First-principles data

Within DFT (r2SCAN), recoil-free γ-ray resonance absorption by gold-197 in ordered Mg$_{1.5}$Zn$_{1.5}$Au (Cmcm) is found to have a QS(Au) of 1.85 mm/s, a principal EFG component V$_{zz}$ at the Au site of 15.1 ×10²¹ V/m² and an Au-site field-gradient asymmetry parameter of 0.99.
Within DFT (r2SCAN), recoil-free γ-ray resonance absorption by gold-197 in Au1 Cu1 Pt2 (R-3m) is found to have a QS(Au) of 0.18 mm/s, a principal EFG component V$_{zz}$ at the Au site of 1.71 ×10²¹ V/m² and an Au-site field-gradient asymmetry parameter of 0.00.
Recoil-free γ-ray resonance absorption by iridium-193 in Ir1 Pd1 Y2 (P4/mmm) was studied in DFT (r2SCAN), where its QS(Ir) equals 0.74 mm/s, its principal EFG component V$_{zz}$ at the Ir site equals 4.79 ×10²¹ V/m² and its Ir-site field-gradient asymmetry parameter equals 0.00.
Within DFT (r2SCAN), the 197Au Mössbauer spectrum of CoPdPtAu (P4mm) is found to have a QS(Au) of 0.08 mm/s, a principal EFG component V$_{zz}$ at the Au site of 0.78 ×10²¹ V/m² and an Au-site field-gradient asymmetry parameter of 0.00.
Within DFT (r2SCAN), recoil-free γ-ray resonance absorption by gold-197 in Au1 Ga3 Sr1 (Cmcm) is found to have a QS(Au) of 1.29 mm/s, a principal EFG component V$_{zz}$ at the Au site of 12.1 ×10²¹ V/m² and an Au-site field-gradient asymmetry parameter of 0.15.
The 193Ir Mössbauer spectrum of Mg6Ir2Pd (P-3m1) was studied in DFT (r2SCAN), where its QS(Ir) equals -0.56 mm/s, its principal EFG component V$_{zz}$ at the Ir site equals -3.62 ×10²¹ V/m² and its Ir-site field-gradient asymmetry parameter equals 0.00.
The 193Ir Mössbauer spectrum of Sc6IrBi2 (P-62m) was studied in DFT (r2SCAN), where its QS(Ir) equals 3.19 mm/s, its principal EFG component V$_{zz}$ at the Ir site equals 20.7 ×10²¹ V/m² and its Ir-site field-gradient asymmetry parameter equals 0.00.
Within DFT (r2SCAN), recoil-free γ-ray resonance absorption by gold-197 in Au6 Pd1 Zn8 (R-3) is found to have a QS(Au) of 1.27 mm/s, a principal EFG component V$_{zz}$ at the Au site of 10.7 ×10²¹ V/m² and an Au-site field-gradient asymmetry parameter of 0.86.
The 197Au Mössbauer spectrum of AuGeSiP3 (Cm) was studied in DFT (r2SCAN), where its QS(Au) equals -0.52 mm/s, its principal EFG component V$_{zz}$ at the Au site equals -4.77 ×10²¹ V/m² and its Au-site field-gradient asymmetry parameter equals 0.48.
Recoil-free γ-ray resonance absorption by iridium-193 in Bi1 Ir1 O6 Pd1 (P4$_2$nm) was studied in DFT (r2SCAN), where its QS(Ir) equals 3.84 mm/s, its principal EFG component V$_{zz}$ at the Ir site equals 22.5 ×10²¹ V/m² and its Ir-site field-gradient asymmetry parameter equals 0.83.
Within DFT (r2SCAN), recoil-free γ-ray resonance absorption by iridium-193 in Fe2 Hf3 Ir1 (P4/mmm) is found to have a QS(Ir) of -1.92 mm/s, a principal EFG component V$_{zz}$ at the Ir site of -12.4 ×10²¹ V/m² and an Ir-site field-gradient asymmetry parameter of 0.00.
Within DFT (r2SCAN), recoil-free γ-ray resonance absorption by iridium-193 in Al3 Ir1 Nb12 (Pmmm) is found to have a QS(Ir) of 0.12 mm/s, a principal EFG component V$_{zz}$ at the Ir site of 0.74 ×10²¹ V/m² and an Ir-site field-gradient asymmetry parameter of 0.41.
Within DFT (r2SCAN), the 193Ir Mössbauer spectrum of Y3Mg3Ir2Pd (P-62m) is found to have a QS(Ir) of 2.61 mm/s, a principal EFG component V$_{zz}$ at the Ir site of 16.9 ×10²¹ V/m² and an Ir-site field-gradient asymmetry parameter of 0.00.
The 193Ir Mössbauer spectrum of CoIrBi6 (C2/m) was studied in r2SCAN+rVV10, where its QS(Ir) equals -0.39 mm/s, its principal EFG component V$_{zz}$ at the Ir site equals -2.48 ×10²¹ V/m² and its Ir-site field-gradient asymmetry parameter equals 0.31.
Within DFT (r2SCAN), recoil-free γ-ray resonance absorption by iridium-193 in Ca2 Ga3 Ir1 (R-3m) is found to have a QS(Ir) of 0.48 mm/s, a principal EFG component V$_{zz}$ at the Ir site of 3.14 ×10²¹ V/m² and an Ir-site field-gradient asymmetry parameter of 0.00.
Recoil-free γ-ray resonance absorption by gold-197 in Au2 Ga4 Pd1 (C2/m) was studied in DFT (r2SCAN), where its QS(Au) equals -2.38 mm/s, its principal EFG component V$_{zz}$ at the Au site equals -19.6 ×10²¹ V/m² and its Au-site field-gradient asymmetry parameter equals 0.97.
Within DFT (r2SCAN), the 193Ir Mössbauer spectrum of Sc2IrPtAl4 (Amm2) is found to have a QS(Ir) of -0.98 mm/s, a principal EFG component V$_{zz}$ at the Ir site of -5.73 ×10²¹ V/m² and an Ir-site field-gradient asymmetry parameter of 0.83.
Within r2SCAN+rVV10, recoil-free γ-ray resonance absorption by gold-197 in Au1 Cl2 Fr3 (Immm) is found to have a QS(Au) of 0.08 mm/s, a principal EFG component V$_{zz}$ at the Au site of 0.74 ×10²¹ V/m² and an Au-site field-gradient asymmetry parameter of 0.21.
Recoil-free γ-ray resonance absorption by iridium-193 in Fe1 Ir1 Y1 (Imma) was studied in DFT (r2SCAN), where its QS(Ir) equals -3.95 mm/s, its principal EFG component V$_{zz}$ at the Ir site equals -25.0 ×10²¹ V/m² and its Ir-site field-gradient asymmetry parameter equals 0.39.
Within r2SCAN+rVV10, recoil-free γ-ray resonance absorption by gold-197 in Au1 K1 Pu1 Se3 (Cmcm) is found to have a QS(Au) of -1.34 mm/s, a principal EFG component V$_{zz}$ at the Au site of -12.5 ×10²¹ V/m² and an Au-site field-gradient asymmetry parameter of 0.27.
Within DFT (r2SCAN), recoil-free γ-ray resonance absorption by gold-197 in Ag1 Au1 La1 Si2 (I-4m2) is found to have a QS(Au) of -1.20 mm/s, a principal EFG component V$_{zz}$ at the Au site of -11.3 ×10²¹ V/m² and an Au-site field-gradient asymmetry parameter of 0.00.
Within DFT (r2SCAN), recoil-free γ-ray resonance absorption by iridium-193 in Ir3 Si7 (Im-3m) is found to have a QS(Ir) of -0.16 mm/s, a principal EFG component V$_{zz}$ at the Ir site of -1.03 ×10²¹ V/m² and an Ir-site field-gradient asymmetry parameter of 0.00.
Within DFT (r2SCAN), recoil-free γ-ray resonance absorption by iridium-193 in Ga1 Hf1 Ir1 (Pnma) is found to have a QS(Ir) of 4.19 mm/s, a principal EFG component V$_{zz}$ at the Ir site of 24.5 ×10²¹ V/m² and an Ir-site field-gradient asymmetry parameter of 0.83.
Within DFT (r2SCAN), recoil-free γ-ray resonance absorption by iridium-193 in B2 Ca1 Ir1 O6 (R-3) is found to have a QS(Ir) of 6.16 mm/s, a principal EFG component V$_{zz}$ at the Ir site of 39.8 ×10²¹ V/m² and an Ir-site field-gradient asymmetry parameter of 0.13.